Calculated properties

We ran TASK on missing O atom with H added, near the boundary of amorphous La2O3 on amorphous SiO2 (in the amorphous SiO2, 0.3 Å away from interface 1) (remark: one site in one model; the passivant doesn't stay bonded at the defect; includes a wider rearrangement of the stack; an unsure charge correction; its depth differs with its charge; the same calculation in HSE06 missed its lab check) and found that its Et − Ev (+3/+1), a-La2O3 is 0.95 eV.
We ran r²SCAN with half a core hole on an O atom (neighbours Ga at 1.86 Å (which has 4 O), In at 2.19 Å (5 O), In at 2.33 Å (5 O), In at 2.36 Å (5 O)) in low-density amorphous structure of InGaZnO4 at 5.24 grams per cubic centimetre (defect-free, melt-quenched sample 5, broadened by 1 eV, energy scale aligned to the experimental peak of ZnO) (remark: not checked against measurements; a learned potential made the glass) and found that its O K-edge XANES peak height (absolute cross section, peak 1 of 2) is 0.88 Mb and its maximum cross-section σ_max of O K-edge absorption peak 2 of 2 is 1.12 Mb.
When the Be-Mg pair (Be_{C}–Mg_{C}) in diamond (C) (charge -1, spin 1/2, about Cs symmetry, nucleus: C with 4 C at 1.49 to 1.55 Å, 1.49 Å from the atom with the most spin) is calculated with PBEsol on HSE06 geometries, the isotropic ¹³C hyperfine coupling constant is -11.2 MHz, the b(¹³C) (where A∥ = a + 2b) is 1.02 MHz and the Voronoi atomic spin population ρ is 0.002 electrons.
When CH3CCH2N(CH3)CH3 adsorbed on Al-terminated Ni2Al3(10-11) is calculated with rev-vdW-DF2, the net charge of the adsorbed species by Bader analysis is -1.49 e, the ΔΦ (after minus before adsorption) at one adsorbate per 1.21 nm² is -0.55 eV and the ω_max of the adsorbate (harmonic) is 3026 1/cm.
When the etch step CCl4(g) → CCl3 (on 2 Mg) + Cl (on 2 Mg), where the CCl3 is held only through its Cl, with no bond from its C to the surface (CCl4 breaking its C-Cl bond) on clean (100) facet of MgO (1.41 nm² supercell) is calculated with transition-state theory on rev-vdW-DF2//r²SCAN+rVV10 (remark: not checked against measurements; the saddle may be that of another motion), the log10 of the forward rate per vacant site (s⁻¹) from the gas at a reactant partial pressure of 1 Torr and 25 °C is -16.4, the log10 of the forward rate per vacant site (s⁻¹) from the gas at a reactant partial pressure of 1 Torr and 250 °C is -7.6, the log10 of the forward rate per vacant site (s⁻¹) from the gas at a reactant partial pressure of 1 Torr and 600 °C is -2.8, the log10 of the rate constant in s⁻¹ for reaction from the adsorbed state at 25 °C is -11.9, the log10 of the rate constant in s⁻¹ for reaction from the adsorbed state at 250 °C is -0.4 and the log10 of the rate constant in s⁻¹ for reaction from the adsorbed state at 600 °C is 5.7.
When H_i in a-In-Mg-O (In:Mg = 5:1) (mean value over the sites) is calculated with DFT-HSE06 (remark: a learned potential made the glass; not checked against measurements; some of its traps are shallow in r2SCAN, and may ionise in a larger cell), the ΔE(hydride → OH beside 2 trapped e⁻, q = -1) is -0.43 eV.
We ran harmonic transition-state theory on RPBE//rev-vdW-DF2 on the bond-breaking step Mo(PF3)4* → Mo(PF3)3* + PF3* on the Mo/Si-terminated (110) slab of tetragonal MoSi2 (remark: a ligand is bound by another atom than usual; an earlier saddle may be higher; no saddle was found on the path) and found that its log10(k_rev/s⁻¹) at 300 °C, per site at unit coverages is -3.4.
We ran r²SCAN ΔSCF on r²SCAN+rVV10 geometries on an Al atom (in C4H10Al; bonded to 2 C, and to Cl of the surface) of reacted AlEt3 (split into C4H10AlCl (with Cl from the slab, with no bond to the surface) and C2H5 (on Si)) on Cl/Si0.5Ge0.5(100)-(2×1) with two Cl per dimer, one on each atom (at a coverage of 0.82/nm²) (remark: not checked against measurements; one random arrangement of the alloy; other products may be lower) and found that its Al 2p3/2 binding energy shift with respect to Al bound to 3 C in gas-phase triethylaluminum is -0.41 eV, its initial-state part of the Al 2p3/2 shift (relative to Al bonded to 3 C in gaseous AlEt3) is 0.92 eV and its final-state (screening) part of the Al 2p3/2 shift (relative to Al bonded to 3 C in gaseous AlEt3) is -1.33 eV.
We ran DFT (LDA) on antipolar orthorhombic (Pbca) HfO2 with La on 6.25% of the cation sites and compensating vacancies on 1.56% of the O sites (clamped to the polar phase's (111) plane at +3% biaxial strain, in its own lowest orientation, one quasi-random Hf30La2O63 cell) (remark: not checked against measurements) and found that its smallest pseudocubic lattice constant is 5.073 angstrom, its intermediate edge length of the pseudocubic cell is 5.082 angstrom and its pseudocubic long-axis length is 5.255 angstrom.
We ran harmonic transition-state theory on optB88-vdW//rev-vdW-DF2 on the surface reaction Rh(CH2CHCH2)(CO)2(ads) + H(ads) → Rh(CO)2(ads) + CH3CHCH2(ads) on Rh(111) (remark: the same calculation in rev-vdW-DF2 missed its lab check on barriers; a ligand is bound by another atom than usual; DFT didn't follow the whole path) and found that its log10(k_rev/s⁻¹) at 300 °C, per site at unit coverages is 5.0.
When loss of SiH3 from adsorbed Si3H8, giving SiH3SiH2* and SiH3*, on Si-terminated Mo3Si(110) already carrying 3.0 CO per nm² (1.35 nm² surface supercell) is calculated with harmonic transition-state theory on RPBE//rev-vdW-DF2 (remark: it may split as it lands), the base-10 logarithm of the forward reaction rate constant in s⁻¹ at 200 °C is 8.6, the base-10 logarithm of the forward reaction rate constant in s⁻¹ at 300 °C is 9.4 and the base-10 logarithm of the forward reaction rate constant in s⁻¹ at 400 °C is 9.9.
We ran optB88-vdW//rev-vdW-DF2 on SiH4 adsorbed on (112)-oriented, Si-terminated tetragonal WSi2 after prior adsorption of 14.5 O atoms/nm² (1.24 nm² surface supercell) (remark: the same calculation in rev-vdW-DF2 missed its lab check on clean surfaces; the surface itself rearranges; the layer has a lower arrangement that the search missed; may include a further rebuilding of the surface; it binds differently on the clean surface) and found that its change in adsorption energy relative to the clean surface (positive = weaker binding) is -0.15 eV.
When gaseous TiF4(PH3) (name: tetrafluoro(phosphine)titanium) is calculated with binary-encounter-Bethe (BEB) theory on G0W0 levels//ωB97X-D3(BJ) (remark: not checked against measurements), the maximum total EI cross section is 12.2 Å² and the incident electron energy at maximum ionization cross section is 98 eV.
We ran optB88-vdW//rev-vdW-DF2 on the reaction C2H4* → 2 CH2* on Al/Cu-terminated η2-CuAl(001) (axes b < c < a) (remark: not checked against measurements) and found that its energy of reaction with all species adsorbed separately is 0.26 eV.
When the band of the antisymmetric deformation of CH3 bonded to C (2 modes per cell) at the reacting site after the step Pt(MeCp)Me3 → Pt(MeCp)Me2* + Me* on bare (110)-oriented Mo (1.1 nm² supercell) is calculated with DFT-PBEsol (remark: not checked against measurements; other bonds also changed, which the equation doesn't show; the product may have lower forms), the per-cell infrared absorption intensity for light polarized normal to the surface is 1.9 km/mol.
We ran DFT-r2SCAN on orthorhombic Pmc2₁ MgZnO2 with Nb at 2.6×10²¹ cm⁻³ on 12.5% of Mg sites (ordered alloy, periodically repeated neutral dopants, lattice constants fixed at the undoped r2SCAN values, no SOC) (remark: not checked against measurements) and found that its EF − EC is 1.541 eV.
When an ordered monolayer of the amine C10H6F17N (R-NH2 → RNH2*, R = 1H,1H,2H,2H-perfluorodecyl) on adsorbate-free RuAl(110) (molecules packed at 2.66 per nm², 1 to a cell) is calculated with optB88-vdW on rev-vdW-DF2 geometries (remark: this kind of calculation missed its lab check; r2SCAN+rVV10's magnetism here may be an artefact; such changes were mostly too negative; noisy by about 0.05 eV), the work function change upon coating is -1.05 eV.
When a freestanding (100)-oriented tetragonal Hf0.5Zr0.5O2 (P42/nmc) thin film with a thickness of 8 cation layers (hkl for a 3.6 × 3.6 × 5.2 Å cell, Hf/Zr planes alternating, 1 × (O → 2 Cl) per face per 37 Å²) is calculated with r²SCAN+rVV10 (remark: not checked against measurements), the bond length averaged over surface chlorine atoms attached to 1 cation is 2.36 angstrom, the average partial charge (Bader) on surface Cl attached to 1 cation is -0.64 e, the average bond length of 2-fold coordinated surface Cl is 2.73 angstrom, the average Bader charge of 2-fold coordinated surface Cl is -0.70 e, the average bond length of 3-fold coordinated surface O is 2.08 angstrom and the average Bader charge of 3-fold coordinated surface O is -1.29 e.
When a Si dangling bond (backed by one Ge, one O and one Si) near the interface of HfO2/SiO2 on Si0.5Ge0.5(001) strained to Si (0.4 Å into the Si0.5Ge0.5 from interface 4, the lower (001) face of Si0.5Ge0.5 against SiO2, total charge 0, reaction: Si-H + H′2 → Si-H′ + HH′) is calculated with DFT-r2SCAN (remark: one path at one site in one model; the products have a lower arrangement; the same calculation in HSE06 missed its lab check), the final-state energy relative to the isolated neutral passivated site and gas-phase H2 is 0.50 eV.
When Se on O's site in monoclinic ZrO2 (P21/c) (charge +3, spin 1/2, on the O site with 3 Zr at a mean 2.09 Å, about C1 symmetry, nucleus: O with 1 Se at 2.04 Å and 3 Zr at 2.15 to 2.35 Å, 2.04 Å from the atom with the most spin) is calculated with DFT-HSE06 (remark: this charge is never the stable one), the ¹⁷O HFC principal value Aii (lowest in magnitude) is -4.63 MHz, the ¹⁷O HFC principal value Aii (second largest in magnitude) is -6.31 MHz, the largest-magnitude principal value of the ¹⁷O hyperfine tensor is -61.0 MHz and the core correction A1c to the ¹⁷O Fermi-contact hyperfine coupling is 14.9 MHz.
When wurtzite-type Zn0.67Mg0.33O containing Ga at 4.17% of cation sites and charge-balancing cation vacancies at 2.08% of cation sites (zero stress, one Zn29Mg16Ga2O48 special quasirandom structure (SQS)) is calculated with DFT-PBEsol (remark: the same calculation in r2SCAN+rVV10 missed its lab check), the basal-plane high-frequency permittivity ε∞,11, 3 ∥ c is 4.04 and the ε∞ parallel to c is 4.11.
When an Ag dopant on an In site (Ag_{In}) in bixbyite In2O3 (Ia-3, No. 206) (at the In site with 6 O neighbors (average distance 2.19 Å), spin moment 0 μB in the 0 charge state and 1 μB in the -1 charge state) is calculated with HISS (remark: such values missed their lab check), the vertical PL energy, conduction band electron captured by the defect at q = 0 is 0.14 eV and the Franck-Condon photoionization energy for electron release from charge -1 is 2.51 eV.
When a surface Ta atom (bonded to 5 N, and to F of the adsorbate; 0.7 Å below the adsorbate-free surface's top heavy atom) beside intact adsorbed hexafluorobutadiene on TaN(100) (cubic, clean, distorted) (at a coverage of 0.65/nm²) is calculated with PBEsol ΔSCF on r²SCAN+rVV10 geometries (remark: its lab check passed, but had no case like this; the thin slab distorts; the surface is metastable, as it has a lower form; the slab is probably too thin, so it may be 0.4 eV off; its calibration, in a metal, may not carry over; at best metastable, as a reacted form is lower), the BE(Ta 4f7/2) relative to the Fermi edge with single-line experimental calibration is 23.88 eV.
When a substitutional Pd atom (Pd_{Ge}) in Ge-I (net magnetization 1 μB (q = -1), 0 μB (q = -2)) is calculated with DFT-r2SCAN (remark: the spin is unsure; one charge would lose its carrier to a band; such barriers missed their lab check, and real ones can be far lower), the classical barrier for electron capture at charge state -1 (configuration-coordinate diagram) is 0.11 eV, the Marcus barrier height for electron trapping at the defect with charge -1 is 0.10 eV and the non-radiative hole-capture barrier by Marcus theory, starting from charge state -2 is 1.12 eV.